Calculated properties

Crystal & Symmetry & System & Functional & Remark & Result \\
\hline
Li$_{4}$Ag$_{3}$ & I4/mmm, tetragonal & - & DFT-PBEsol & doubtful: it relaxed to a cell whose proportions differ from the given one's by over 8% & density of states within about 0.4 eV of the Fermi level 0.317 states/eV per atom \\
Ti$_{5}$Pd$_{3}$ & P4/mmm, tetragonal & - & r2SCAN+SOC & - & density of states within about 0.4 eV of the Fermi level 0.865 states/eV per atom \\
Ir2RhAl3 & P4/mmm & - & rev-vdW-DF2 & - & density of states within about 0.4 eV of the Fermi level 0.306 states/eV per atom \\
ScCo$_{4}$Al$_{3}$ & P4/mmm, tetragonal & neutral vacancy on the Al sublattice (site 3 of 3), simulation box of 32 atoms & DFT-HSE06 & - & density of states within about 0.4 eV of the Fermi level 0.173 states/eV per atom \\
W$_{2}$MoN$_{3}$ & P1, triclinic & neutral vacancy on the W sublattice (site 3 of 3), simulation box of 36 atoms & DFT-HSE06 & - & density of states within about 0.4 eV of the Fermi level 0.381 states/eV per atom \\
ordered Mg$_{0.75}$Zn$_{0.25}$Cu$_{2}$ & Cm, monoclinic & substitutional Li impurity at the Cu site (site 3 of 4), 1 of 24 replaced & r2SCAN+SOC & - & density of states within about 0.4 eV of the Fermi level 0.360 states/eV per atom \\
RuGa$_{2}$Al$_{6}$ & P31m, trigonal & neutral vacancy on the Al sublattice (13-fold site), simulation box of 27 atoms & vdW-DF-cx & - & density of states within about 0.4 eV of the Fermi level 0.327 states/eV per atom \\
PtCoO$_{2}$ delafossite & - & substitutional Zn impurity at the Co site, 1 of 7 replaced & DFT-PBEsol & - & density of states within about 0.4 eV of the Fermi level 0.601 states/eV per atom \\
ordered CaZn$_{2}$In$_{0.5}$Ga$_{1.5}$ & P-4m2, tetragonal & substitutional Sn impurity at the In site, 1 of 4 replaced & DFT-r2SCAN & - & density of states within about 0.4 eV of the Fermi level 0.308 states/eV per atom \\
Ru$_{3}$Cu$_{8}$ & C2/m, monoclinic & - & DFT-HSE06 & - & density of states within about 0.4 eV of the Fermi level 0.556 states/eV per atom \\
Ti3Ru & Fm-3m & W substituting for Ti (next to 4 Ru and 4 Ti), 1 in 24 & r2SCAN+rVV10 & - & density of states within about 0.4 eV of the Fermi level 0.860 states/eV per atom; spin polarisation near the Fermi level -9.89 %; net spin moment of the cell 21.75 μB; largest spin moment on one atom 1.367 μB \\
CoPtGe$_{2}$ & P2$_{1}$/m, monoclinic & substitutional Au impurity at the Co site, 1 of 8 replaced & vdW-DF2 & - & density of states within about 0.4 eV of the Fermi level 0.357 states/eV per atom \\
SrCu2O3 & Cmmm & - & HISS & - & density of states within about 0.4 eV of the Fermi level 0.228 states/eV per atom \\
Sr2CuO3 & Immm & - & r2SCAN+D3(BJ) & - & density of states within about 0.4 eV of the Fermi level 0.125 states/eV per atom \\
A15 Ta$_{3}$Sn & - & substitutional Si impurity at the Sn site, 1 of 8 replaced & r2SCAN+SOC & - & density of states within about 0.4 eV of the Fermi level 0.899 states/eV per atom \\
BiAs$_{3}$ & R-3m, rhombohedral & neutral vacancy on the Bi sublattice, simulation box of 32 atoms & MN12-SX & - & density of states within about 0.4 eV of the Fermi level 0.223 states/eV per atom \\